Simulation summary

r²SCAN + SOC run on Mg6SeS5 in C2/m, #12, holes in the valence band finished: S (600 K, doping 1e+18 cm⁻³) = 717 μV/K, S (600 K, doping 1e+19 cm⁻³) = 519 μV/K, S (600 K, doping 1e+20 cm⁻³) = 325 μV/K, S (600 K, doping 1e+21 cm⁻³) = 151 μV/K
r²SCAN + SOC run on CsLiSO3·2H2O in Cm, #8, holes in the valence band finished: S (600 K, doping 1e+18 cm⁻³) = 788 μV/K, S (600 K, doping 1e+19 cm⁻³) = 590 μV/K, S (600 K, doping 1e+20 cm⁻³) = 391 μV/K, S (600 K, doping 1e+21 cm⁻³) = 191 μV/K